Compound	Space group	System	Method	Remark	Result
intermetallic CrFe3Ir4	I4/mmm	-	DFT-PBEsol	doubtful	near-Fermi-level density of states (DOS, window half-width ≈ 0.2 eV) 1.093 states/eV per atom; near-EF spin polarization -12.50 %; isotropic shear modulus μ (Hill approximation) 172.1 GPa; VRH Young's modulus 419.8 GPa; C11 412.5 GPa; C12 170.3 GPa
(010)-oriented BaO6Cl2 surface	Fdd2	6.7 Å thick	DFT-r2SCAN	-	ionization potential (IP) 7.46 eV
(110)-oriented intermetallic Co2Ni3 surface	I4/mmm	6.9 Å thick	EAM (force field)	-	surface energy γ 2.69 J m-2
cubic spinel cadmium indate	-	neutral Na interstitial defect, 28-atom cell, μi = μi(pure element)	DFT (LDA)	doubtful: it includes the strain energy of another functional's geometry	defect formation energy -0.26 eV
intermetallic VNi	Cmmm	-	DFT-r2SCAN	-	volume per atom 11.8 Å³ per atom
Ta2CN	P-6m2	-	AM05	-	near-Fermi-level density of states (DOS, window half-width ≈ 0.4 eV) 0.509 states/eV per atom
V2Pt3Se5Te5	Cm	two-dimensional (2D) nanosheet, 1 ML	r²SCAN+rVV10	-	magnetic moment 0.14 μB/atom
Sr2PdAg	P21/m	(010) surface, 4.6 Å film	DFT-r2SCAN	-	calculated band gap 0.00 eV